DFT results

* hexagonal AgMgP (P6₃/mmc): DFT-r2SCAN density of electronic states at ε_F 0.014 per eV per atom
* monoclinic Cu₂Sn₄Y₃ (C2/m): DFT-r2SCAN density of electronic states at ε_F 0.28 per eV per atom
* Ca2Pd12As7 (P-3): DFT-r2SCAN density of electronic states at ε_F 0.55 per eV per atom
* monoclinic NiPd₄Rh (C2/m): DFT-r2SCAN density of electronic states at ε_F 0.90 per eV per atom